Simulation summary

crystal, space group, system, functional, remark, ΔEf [eV]
InGaAl2O6, R3, "neutral Al-on-In antisite, 40-atom cell, from the pure elements", PBEsol, -, -3.4
HgZn3S4, P-4m2, "neutral Hg-on-Zn antisite (site 1 of 2), under +1.2% of biaxial strain in the (001) plane (on the ordered crystal's own axes), 32-atom cell, from the pure elements", PBEsol+D3(BJ), doubtful: it includes the strain energy of another functional's geometry, 1.2
tetragonal TaTeF2, P4/mmm, "point defect V_F⁰, 32-atom cell, chemical potentials of the pure elements", rev-vdW-DF2, doubtful: it includes the strain energy of another functional's geometry, 4.2
Zn4S2SeTe, R3m, "neutral S vacancy (site 2 of 2), 32-atom cell, from the pure elements", PBE, -, 3.4